Simulation summary

We ran r²SCAN with HSE06 band edges on substitutional potassium on the barium site (K_Ba) in triclinic Ba(AsF6)F [P-1] and found that its zero phonon line (electron capture at charge 0) is 4.83 eV, its relaxation energy (electron capture at charge 0) is 2.99 eV, its mean phonon energy (electron capture at charge 0) is 44 meV, its lower bound on the Huang Rhys factor (electron capture at charge 0) is 68.4, its classical barrier to nonradiative capture (electron capture at charge 0) is 0.28 eV and its emission peak if radiative (electron capture at charge 0) is 1.84 eV.

When rhombohedral Y8C3N [R-3m] is calculated with r²SCAN+rVV10, the magnetisation is 0.060 T and the spin polarisation at Fermi level is -4 %.

When potassium on the cadmium site (K_Cd) in orthorhombic K2CdO2 [Pbcn] is calculated with r²SCAN with HSE06 band edges (remark: further charges may be stable), the zero phonon line (electron capture at charge 0) is 1.44 eV, the relaxation energy (electron capture at charge 0) is 0.71 eV, the mean phonon energy (electron capture at charge 0) is 34 meV, the lower bound on the Huang Rhys factor (electron capture at charge 0) is 21.2, the classical barrier to nonradiative capture (electron capture at charge 0) is 0.18 eV and the emission peak if radiative (electron capture at charge 0) is 0.72 eV.

We ran HSE06 on a gallium monovacancy complexed with substitutional silicon on the gallium site (V_Ga–Si_Ga) in monoclinic IGZO [P2/m] (ordered alloy) (remark: the host may rearrange around Si_Ga–v_Ga(+1); Si_Ga–v_Ga can rearrange into a lower defect) and found that its transition level above valence band (+1/-2) is 1.41 eV and its transition level below conduction band (+1/-2) is 1.57 eV.

We ran HSE06 on substitutional fluorine on the oxygen site (F_O) in tetragonal Ge3O4 [P4_2/mbc] (8g (0.33, 0.83, 0.25)) and found that its transition level above valence band (+1/-1) is 2.03 eV and its transition level below conduction band (+1/-1) is 1.15 eV.

When a tellurium monovacancy (V_Te) in cubic zinc telluride [F-43m] is calculated with DD-RSH-CAM, the transition level above valence band (+2/0) is 1.07 eV and the transition level below conduction band (+2/0) is 1.73 eV.

We ran r2SCAN on the (112) tetragonal Ba2Mg3In5 surface [P-4m2] (top layer 2 In, then Ba2Mg3In) and found that its work function is 3.6 eV.

We ran r²SCAN with HSE06 band edges on substitutional tellurium on the antimony site (Te_Sb) in monoclinic IrSb2 [P2_1/c] (4e (0.16, 0.64, 0.32), under optimal growth conditions for forming this defect) (remark: further charges may be stable) and found that its formation energy with Fermi level at valence band top (charge +1) is -0.02 eV, its formation energy with Fermi level at valence band top (charge 0) is 0.62 eV and its formation energy with Fermi level at valence band top (charge -1) is 1.09 eV.

We ran r²SCAN+rVV10 with HSE06 band edges on substitutional nickel on the bismuth site (Ni_Bi) in orthorhombic Bi2Se2S [Pnma] (4c (0.01, 0.25, 0.17)) (remark: further charges may be stable) and found that its unpaired electrons (charge +3) is 2, its unpaired electrons (charge -1) is 0.00 and its unpaired electrons (charge -2) is 1.

When tetragonal dysprosium niobate is calculated with r²SCAN with HSE06 band edges, the p type limit above valence band is 1.33 eV.

We ran r²SCAN with HSE06 band edges on an arsenic self-interstitial (As_i) in scheelite-type lanthanum arsenate (under the most favorable growth conditions for the defect) and found that its formation energy with Fermi level in mid gap is 4.43 eV.

We ran r2SCAN on a neutral hafnium monovacancy (V_Hf) in cubic HfSb [P2_13] (Hf-rich growth conditions) and found that its unrelaxed formation energy is 2.33 eV.

We ran r2SCAN on a neutral silicon monovacancy (V_Si) in monoclinic Ir3Si5 [P2_1/c] (4e site (0.35, 0.56, 0.51), under Si-rich conditions) and found that its unrelaxed formation energy is 3.13 eV and its change of net moment is 0.0 μB.

We ran HSE06 on the (110) orthorhombic lithium metagermanate surface [Cmc2_1] (top layer LiO, then LiGeO, from the bulk band edges) and found that its ionization potential is 7.6 eV.

When the (001) monoclinic TeSe2 surface [C2/m] (top layer half a plane of Te, then Se) is calculated with r²SCAN+rVV10, the surface energy is 0.2 J/m2.

We ran r²SCAN+rVV10 on monoclinic YScC [P2_1/m] and found that its site moments (Sc) is 0.04 μB.

We ran r²SCAN+rVV10 with HSE06 band edges on N on Te's site in AgZnGaTe3 [Cm] (site 2a at 0.83 0 0.08, in the growth that favours it most) and found that its formation energy with Fermi level at valence band top (charge 0) is 2.70 eV and its formation energy with Fermi level at valence band top (charge -1) is 2.74 eV.

When dilute-limit Ba incorporation in orthorhombic YCu2 [Imma] is calculated with r2SCAN (remark: it replaces Y; with a chemical potential of -0.45 eV for the replaced atom), the heat of solution from its element is 1.14 eV.

We ran HSE06 on the (331) fluorite-type cobalt(II) fluoride surface (top layer half a plane of F, then half a plane of Co, half a plane of F and F, from the bulk band edges) and found that its ionization potential is 7.8 eV.

We ran r²SCAN+U on the (10-14) rhombohedral AgV(SO4)2 surface [R-3] (top layer O, then O and O, from the bulk band edges) and found that its ionization potential is 6.9 eV.

We ran PBE0 on an aluminum monovacancy complexed with substitutional nitrogen on the oxygen site (V_Al–N_O) in theta-alumina (remark: N_O–v_Al(+2) can rearrange into a lower defect; N_O–v_Al can rearrange into a lower defect) and found that its transition level above valence band (+3/+2) is 1.95 eV and its transition level above valence band (+2/+1) is 2.17 eV.

When the (110) monoclinic InGa2AlO6 surface [C2/c] (top layer O, then In) is calculated with r2SCAN, the surface energy is 1.1 J/m2.

When substitutional sulfur on the phosphorus site (S_P) in orthorhombic cadmium diphosphide [Pna2_1] (at (0.01, 0.73, 0.15), Wyckoff 4a) is calculated with r²SCAN with HSE06 band edges, the unpaired electrons (charge +1) is 0.00, the unpaired electrons (charge 0) is 1 and the unpaired electrons (charge -1) is 0.00.

We ran HSE06 on the (001) triclinic CuSeO4·5H2O surface [P-1] (top layer half a plane of Cu, then O, from the bulk band edges) and found that its electron affinity is 3.5 eV.